First-principles data

Calculations on gaseous Mo(SiH3)F5 (name: pentafluoro(silyl)molybdenum) with binary-encounter-Bethe (BEB) theory on Hartree-Fock orbitals with an ωB97M-V threshold (remark: not checked against measurements; Hartree-Fock's electronic state may differ from DFT's) yield an electron-impact total ionization cross section (TICS) at 12 eV of 0.101 Å², an electron-impact total ionization cross section (TICS) at 15 eV of 0.359 Å², an electron-impact total ionization cross section (TICS) at 20 eV of 1.70 Å², an electron-impact total ionization cross section (TICS) at 30 eV of 5.50 Å², an electron-impact total ionization cross section (TICS) at 50 eV of 9.38 Å² and an electron-impact total ionization cross section (TICS) at 70 eV of 10.9 Å².
With DFT-r2SCAN, we obtain for an In atom (bonded to 6 O; 2.60 Å from the defect) at interstitial H (charge -1; as a hydroxyl; nearest metals Zn at 2.2 Å, In at 2.4 Å, In at 2.6 Å, In at 2.7 Å and Ga at 3.0 Å) in amorphous oxide with a metal composition of In:Ga:Zn = 3:1:2 (remark: not checked against measurements; a learned potential made the glass; metals trap two of the electrons, and in HSE06 such forms are almost never as stable as charge +1; without the cell's charged background, about 0.2 eV higher per unit of positive charge; with the core hole its sign may differ) an initial-state In 1s binding energy relative to the average for indium in the defect-free film of -0.32 eV and an initial-state indium 1s core-electron binding energy minus that of the same atom without the defect of -0.26 eV.
With PBE0-D3(BJ)//ωB97X-D3(BJ), we obtain for the gas-phase dissociative ionization e⁻ + InF3(SMe2) → InF3⁺ + Me2S + 2 e⁻ (remark: not checked against measurements) a thermochemical onset at 0 K of 14.08 eV.
Calculations on Sb on Ti's site in tetragonal PbTiO3 (P4mm) (with the pure elements as reservoirs) with r2SCAN with HSE06 band edges (remark: not checked against measurements) yield an energy of defect formation with the Fermi level at the gap centre of 5.98 eV and an equilibrium charge state for a mid-gap Fermi level of 1 e.
With r2SCAN+rVV10, we obtain for the reaction O-H* + SiHCl3 → O-SiCl3* + H2 on amorphous SiO2 with 4.1 OH per nm² (1.45 nm² cell) (remark: not checked against measurements; one patch of a glass that a learned potential made; the slab has a lower form) an E(adsorbed products) − E(separated reactants) of -1.21 eV, a reaction energy between isolated reactants and isolated products of -1.16 eV and a gaseous product desorption energy of 0.05 eV.
Calculations on gaseous Ir(allyl)(CO)⁻ (doublet, anion of: (allyl)(carbonyl)iridium) with ωB97X-D3(BJ) yield a net Hirshfeld charge on the Ir atom of -0.24 e, a net Hirshfeld charge on the allyl ligand of -0.42 e, a Hirshfeld fragment charge of CO of -0.34 e, a Hirshfeld spin density on Ir of 0.64, a Hirshfeld spin population on the allyl ligand of 0.18 and a spin population (Hirshfeld) of coordinated CO of 0.17.
Calculations on a surface O atom (bonded to S of the adsorbate; 1.1 Å below the adsorbate-free surface's top heavy atom) beside reacted SF4 (split into F2OS (with O from the slab, with no bond to the surface), HF (with H from the slab, with no bond to the surface) and F (on Al)) on amorphous Al2O3 with 7.2 OH per nm² (coverage 0.90 per nm²) with r2SCAN ΔSCF on r2SCAN+rVV10 geometries (remark: its lab check passed, but had no case like this; one small patch, and a learned potential made the glass; the surface is metastable, as it has a lower form; other products may be lower) yield an E$_B$(O 1s) (adsorbate-free surface E$_{vac}$ = 0, calibrated to one experimental line) of 537.93 eV, a XPS chemical shift of O 1s from the substrate component of 1.89 eV, an O 1s core-level shift excluding final-state screening, relative to the same line of the substrate of 1.45 eV and a final-state component of the O 1s CLS (referenced to the substrate line) of 0.44 eV.
With PBE0-D3(BJ) on r2SCAN+rVV10 geometries, we obtain for the reaction Si-O + HBr → Si-Br + H-O of one molecule with one Si-O bond in methyl-terminated OSG (SiCOH) with Me/Si = 1.0 (Si$_{22}$C$_{22}$O$_{33}$H$_{66}$ cell) (at one 1.64 Å bond picked for a low transition state, with the attacked Si bonded to O at 1.62, O at 1.64, O at 1.65 and C at 1.84 Å, and the leaving O to 2 Si at an angle of 127° to the bond) (remark: the same calculation in r2SCAN+rVV10 missed its lab check on reaction energies; the glass is a bond-switching model) an energy of the product minus that of the free molecule plus the empty glass of 0.07 eV.
With a mean-field microkinetic model on optB88-vdW//rev-vdW-DF2 (worse than guessing on published processes), we obtain for ABC-type thermal ALD of Mo on Mo(110) (A = Mo(CH$_2$CHCHCH$_2$)$_3$, B = O$_2$, C = H$_2$) (doses: 10 Pa for 2 s then 100 Pa for 10 s then 100 Pa for 10 s, with 5 s purges) (remark: this model missed its lab check; depends on steps whose barriers are unknown; the precursor already loosens a ligand as it lands; the model has no sink for the precursor's carbon, so any that stays limits growth; saturation is unsure, as dense layers rebuild the surface; self-limited growth) a net Mo gain per ALD cycle at a substrate temperature of 400 °C of 1.6 atoms/nm².
With r2SCAN+rVV10//rev-vdW-DF2, we obtain for the CH$_3$CH$_2$CH$_3$(a) → CH$_3$CH$_2$CH$_2$(a) + H(a) step on the C49-TiSi$_2$(021) slab terminated by Si (bulk cell with a < c < b) (remark: not checked against measurements) a reaction energy with each species adsorbed separately of -0.70 eV.
With scalar-relativistic Hartree-Fock, we obtain for the P–Ir pair (neutral atoms, isolated) (lowest electronic state found, relative to the separate atoms) (remark: not checked against measurements) an interatomic potential at 0.25 Å of 10685.7 eV, an interatomic potential at 0.3 Å of 6828.2 eV, an interatomic potential at 0.35 Å of 4583.4 eV, an interatomic potential at 0.4 Å of 3184.6 eV, an interatomic potential at 0.45 Å of 2256.1 eV and an interatomic potential at 0.5 Å of 1626.5 eV.
Calculations on a freestanding (111) thin film (t = 1.78 nm) of iridium (Ir) (Fm$\bar{3}$m) (8 atomic layers, 300 K, current along [1-21]) with RPBE on rescaled r2SCAN geometries (remark: not checked against measurements) yield a conductance per unit width in the ballistic limit (Fermi energy shifted by -0.2 eV) of 41.2 G₀/nm, a conductance per unit width in the ballistic limit (Fermi energy shifted by -0.1 eV) of 39.7 G₀/nm, a conductance per unit width in the ballistic limit (Fermi energy shifted by +0.1 eV) of 36.7 G₀/nm and a conductance per unit width in the ballistic limit (Fermi energy shifted by +0.2 eV) of 36.4 G₀/nm.
With ωB97M-V//PBE0-D3(BJ), we obtain for the gas-phase reaction Hf(NiPr2)(OMe)3 → HfH(OMe)3 + iPrN=CMe2 (remark: not checked against measurements; the saddle lies below the separated products) a ΔH‡ (298 K), one step of 159.8 kJ mol⁻¹, an activation Gibbs energy ΔG‡ at 298 K and 1 bar for a single step of 166 kJ mol⁻¹, an activation Gibbs energy ΔG‡ at 500 K and 1 bar for a single step of 167 kJ mol⁻¹ and an activation Gibbs energy ΔG‡ at 700 K and 1 bar for a single step of 168 kJ mol⁻¹.
Calculations on the etch step (*Ge)2(*GeF)GeF + HF(g) → (*Ge)2GeF2 + *GeHF (HF breaking the Ge-Ge dimer bond) on F-terminated Ge(100)-(2×1) (one F per dimer atom) (1.28 nm² cell) with transition-state theory on HSE06-D3(BJ)//r2SCAN+rVV10 with a ωB97M-V cluster correction (remark: r2SCAN+rVV10 missed its lab check on barriers) yield a base-10 logarithm of the reaction rate in s⁻¹ per unoccupied site, starting from the gaseous reactant at 1 Torr and 25 °C of -12.7, a base-10 logarithm of the reaction rate in s⁻¹ per unoccupied site, starting from the gaseous reactant at 1 Torr and 250 °C of -5.9, a base-10 logarithm of the reaction rate in s⁻¹ per unoccupied site, starting from the gaseous reactant at 1 Torr and 600 °C of -2.1, a log10(k/s⁻¹) for barrier crossing from the adsorbed state at 25 °C of -9.1, a log10(k/s⁻¹) for barrier crossing from the adsorbed state at 250 °C of 0.4 and a log10(k/s⁻¹) for barrier crossing from the adsorbed state at 600 °C of 5.4.
With DFT-HSE06, we obtain for a missing O atom paired with a missing Sc atom in bixbyite scandia (in its lowest form at each charge) (remark: the supercell may bias an open shell's anisotropy; not checked against measurements) a biaxial strain coefficient of the defect formation energy ((001) plane, tensile positive), lowest value over all orientations, charge state -2, Fermi energy at the valence-band edge of -105 meV/%, a largest (most positive) strain derivative of the formation energy among defect orientations, (001) biaxial tension, charge state -2, Fermi level at the valence band maximum of -67 meV/%, a strain derivative of the defect formation energy for uniaxial stress along [110] (tensile strain positive), charge state -2, E$_F$ at the VBM, minimum over defect orientations of -63 meV/% and a maximum strain derivative of the defect formation energy over orientations, uniaxial tension along [110], charge state -2, Fermi level at the VBM of 2 meV/%.
Calculations on the aqueous reaction C8H24O4Si4 (SMILES C[Si]1(C)O[Si](C)(C)O[Si](C)(C)O[Si](C)(C)O1) + H2O → Si(OH)(CH3)2(OSi(CH3)2(OSi(CH3)2(OSi(OH)(CH3)2))) (undissociated molecules at 1 mol/L in pure water, no explicit solvent) with r2SCAN-D4/SMD//B3LYP-D4 (remark: checked against only a few measurements) yield a free energy of reaction ΔG$_r$ (T = 25 °C) of 27.6 kJ mol⁻¹.
Calculations on Al incorporated on the Ga sublattice paired with a missing Ga atom in IGZO (InGaZnO$_4$) (P2/m) (Ga and Zn ordered in rows, charge -2, spin 1/2, about Cs symmetry, nucleus: In with 6 O at 2.15 to 2.23 Å, 4.4 Å from the atom with the most spin, mean of 2 alike) with r2SCAN on HSE06 geometries yield an indium-115 quadrupole coupling constant eQV_zz/h of 151 MHz and a N↑ − N↓ in the atom's Voronoi cell of 0.000 electrons.
Calculations on Si on Cu's site at the extrinsic stacking fault on (111) in Cu (Fm-3m) with PBEsol on r2SCAN geometries (remark: not checked against measurements) yield a ΔE$_{seg}$ (site adjacent to the fault plane, nearest position, negative = segregation favored) of -0.098 eV.
Calculations on the etch step *NH + HBr(g) → Br (on 1 Si) + *NH-H (HBr splitting its H-Br bond; once the site has reacted with 1 HBr) on clean β-Si$_3$N$_4$(10$\bar{1}$0) surface (1.32 nm² cell) with rev-vdW-DF2//r2SCAN+rVV10 (remark: not checked against measurements) yield a reactant adsorption energy (negative if bound) of -0.47 eV.
Calculations on a C atom (bonded to 3 H and C) of intact adsorbed EtOH on fluorinated monoclinic HfO2(-111), with 18.3 F per nm² (coverage 0.76 per nm²) with r2SCAN ΔSCF on r2SCAN+rVV10 geometries (remark: its lab check passed, but had no case like this; the surface is metastable, as it has a lower form; a bond of the surface opens) yield an E$_B$(C 1s) (adsorbate-free surface E$_{vac}$ = 0, calibrated to one experimental line) of 291.07 eV.
Calculations on Cl diffusing interstitially in palladium (Pd) (Fm$\bar{3}$m) (under 1 bar each of HCl and H2, as if the solution stayed dilute and no compound formed) with r2SCAN+rVV10 + harmonic transition-state theory on rescaled r2SCAN geometries and vibrations (remark: not checked against measurements; run without spin, though r2SCAN would give the crystal moments) yield a common logarithm of the permeability coefficient in atoms per metre per second at 100 °C of -42.4, a common logarithm of the permeability coefficient in atoms per metre per second at 400 °C of -15.8 and a common logarithm of the permeability coefficient in atoms per metre per second at 800 °C of -3.4.
With DFT-r2SCAN, we obtain for an O atom (bonded to 2 In and 1 Ga; 2.62 Å from the defect) at an O vacancy holding one H (charge -1; as H on metal; the missing O was bonded to 1 In, 2 Ga and 1 Zn; nearest metals Ga at 1.8 Å, In at 2.0 Å, In at 2.2 Å, Zn at 2.5 Å and In at 3.2 Å) in amorphous oxide with a metal composition of In:Ga:Zn = 1:2:1 (remark: such values missed their lab check; a learned potential made the glass; the structure isn't a minimum in HSE06; metals trap two of the electrons, and in HSE06 such forms are almost never as stable as charge +1) a ¹⁷O quadrupole coupling constant (C_Q) of 4.67 MHz and an EFG asymmetry parameter η of 0.12.
Calculations on the Li–Mn pair (neutral atoms, isolated) (lowest electronic state found, positive if the Mn end is positive) with scalar-relativistic r2SCAN yield a dipole moment at a separation of 1.3 Å of -1.34 D, a dipole moment at a separation of 1.4 Å of -1.44 D, a dipole moment at a separation of 1.5 Å of -1.62 D, a dipole moment at a separation of 1.6 Å of -1.77 D, a dipole moment at a separation of 1.8 Å of -1.86 D and a dipole moment at a separation of 2 Å of -1.88 D.
Calculations on Os grown pseudomorphically on Fe(110) with rev-vdW-DF2 (remark: the same calculation in r2SCAN+rVV10 missed its lab check on wetting; a layer relaxed to another structure in this method) yield a film growth energy per atom for ML 1 with unstrained bulk metal as the reference (negative sign = wetting) of 0.78 eV, a differential formation energy per atom of monolayer 2 (reference: unstrained bulk metal) of 1.33 eV, a differential formation energy per atom of monolayer 3 (reference: unstrained bulk metal) of 1.09 eV, a surface energy change Δγ at 1 ML, with the film metal referenced to its bulk of 2.25 J/m^2, a mean adatom binding energy in the first ML, gas-phase atom reference (positive = bound) of 7.93 eV and an energy of the substrate-capped first monolayer relative to the uncapped overlayer, per film atom of 0.29 eV.
With B2GP-PLYP-D3(BJ)//ωB97X-D3(BJ), we obtain for the gas-phase dissociative ionization e⁻ + SiMe → Si⁺ + CH3 + 2 e⁻ (remark: not checked against measurements) a thermochemical onset at 0 K of 10.89 eV.
Calculations on Zn incorporated on the Ta sublattice in orthorhombic SBT (Cmc2$_1$) with DFT-r2SCAN yield an unpaired-electron count n$_{unp}$ at a net charge of +2 of 1, an unpaired-electron count n$_{unp}$ at a net charge of +1 of 0.0, an unpaired-electron count n$_{unp}$ at a net charge of 0 of 1, an unpaired-electron count n$_{unp}$ at a net charge of -1 of 0.0 and an unpaired-electron count n$_{unp}$ at a net charge of -3 of 0.0.
Calculations on shandite-type Rh$_3$Pb$_2$S$_2$ (r2SCAN structure) with HSE06 + Boltzmann transport with a constant mean free path (remark: the same calculation in r2SCAN missed its lab check) yield a Hall carrier concentration n$_H$ at 295 K (from the magnitude of the mean R$_H$) of 3.02 ×10²² cm⁻³ and a carrier Hall mobility normalised to a mean free path of 1 nm at 295 K of 0.818 cm² V⁻¹ s⁻¹.
Calculations on Al occupying an interfacial Ti site in the coherent C54 TiSi$_2$(001)/O-terminated α-quartz SiO$_2$(0001) heterostructure (one solute atom per 0.59 nm², matched at 1:1 surface cells, rotated by 0.1°, SiO2 strained by -2.9% and -3.4%, with a the shortest axis and c the longest) with RPBE (remark: the same calculation in r2SCAN missed its lab check; an idealized interface, with no sites tried inside the SiO2; the fracture surfaces are metastable; the conductor would break within itself first; the bare oxygen-rich face may have a lower form) yield a ΔW$_{sep}$ per solute atom (Rice-Wang), solute on the TiSi$_2$ fracture surface, negative for embrittlement of -0.32 eV.
Calculations on the gas-phase dissociative ionization e⁻ + TiCl2(OEt) → TiCl(OEt) + Cl⁺ + 2 e⁻ with CCSD(T)//ωB97X-D3(BJ) (remark: not checked against measurements) yield a thermochemical onset at 0 K of 17.72 eV.
With ωB97M-V/SMD//B3LYP-D4, we obtain for the second transition state in the aqueous cleavage of the Si-O bond of Si(CH3)3-OSi(CH3)2(OSi(CH3)3) by OH⁻ (3 further explicit waters, etchant at 1 mol/L, associative path; at this point: Si-O breaks) a Wiberg index of the scissile Si–O bond to the leaving group of 0.18, a partial charge on the central Si from IAO population analysis of 1.53 e and a net atomic charge of the leaving O from IAO population analysis of -1.03 e.
Calculations on adsorbed PH$_2$ on Rh(211) with optB88-vdW//rev-vdW-DF2 (remark: the same calculation in rev-vdW-DF2 missed its lab check; some starts fell apart, so it may be short-lived) yield a formation energy referenced to gas-phase PH$_3$ and H$_2$ of -2.07 eV.
Calculations on Zn(C$_2$H$_5$)$_2$Cl* dissociation to Zn(C$_2$H$_5$)$_2$* + Cl* at the (0001) surface of ruthenium with harmonic transition-state theory on r2SCAN+rVV10//rev-vdW-DF2 (remark: the same calculation in rev-vdW-DF2 missed its lab check on barriers; a reactant or product has no intact minimum; further bonds break past the saddle) yield a log10(k$_f$/s⁻¹) at 200 °C of 11.1, a log10(k$_f$/s⁻¹) at 300 °C of 11.4 and a log10(k$_f$/s⁻¹) at 400 °C of 11.6.